{"formula": "step Rh(1,5-COD)(Cp)* ⟶ Rh(cyclo[CH₂CH₂CHCHCH₂CHCHCH])(Cp)* + H* on the (100) surface of Rh", "case": "cod: 1,5-cyclooctadiene", "xc": "harmonic transition-state theory on r2SCAN+rVV10//rev-vdW-DF2", "remark": "the same calculation in rev-vdW-DF2 missed its lab check on barriers", "log10 of the forward rate coefficient in s⁻¹ at 200 °C": 2.3, "log10 of the forward rate coefficient in s⁻¹ at 300 °C": 4.2, "log10 of the forward rate coefficient in s⁻¹ at 400 °C": 5.5, "log10 of the reaction probability per incident gas molecule at 300 °C": 0.0}
{"formula": "splitting of adsorbed H₂ into 2 adsorbed hydrogen atoms on the iridium (111) surface carrying 1.2 cyclopentadienyl groups per square nanometer", "case": "in-plane cell area 1.61 nm²", "xc": "harmonic transition-state theory on r2SCAN+rVV10//rev-vdW-DF2", "remark": "the same calculation in rev-vdW-DF2 missed its lab check on clean surfaces' barriers; the saddle is mainly another motion than the bond's breaking", "log10 of the forward rate coefficient in s⁻¹ at 200 °C": 11.6, "log10 of the forward rate coefficient in s⁻¹ at 300 °C": 11.8, "log10 of the forward rate coefficient in s⁻¹ at 400 °C": 12.0, "lg(k_rev/s⁻¹) at 300 °C, site-normalised, unit coverages": 4.4, "log10 of the reactive sticking coefficient at 300 °C, neglecting site blocking by the layer": -0.5}